Calculated properties

* gas-phase dissociative electron attachment e⁻ + Nb(OMe) → Nb + OCH3⁻: B2GP-PLYP-D3(BJ)//ωB97X-D3(BJ) (remark: not checked against measurements) thermochemical threshold energy at 0 K 2.82 eV
* gas-phase dissociative ionization e⁻ + PMe2(iPr) → PMe2 + iPr⁺ + 2 e⁻: CCSD(T)//ωB97X-D3(BJ) (remark: not checked against measurements) thermochemical threshold energy at 0 K 10.37 eV